First-principles data

* Li3Ba3YSc2O9(110) surface in C222_1, no. 20: band alignment in G0W0 (on r2SCAN's bands) G0W0 ionization potential of the most stable surface 5.19 eV, G0W0 electron affinity 0.07 eV
* Na2SiS3 in Cmc2_1, no. 36: DFT-r2SCAN theoretical density 1.97 g/cm3, formation energy with respect to competing phases 32 meV per atom, cohesive energy per atom 3.78 eV/atom
* alpha-LiFeO2-type LiInO2: DFT-PBEsol magnetization M 0.0 μB per atom
* CuHg2GaS4 (copper mercury gallium sulfide) in I-42m, no. 121, (110) surface: DFT-r2SCAN surface energy σ 0.4 J/m^2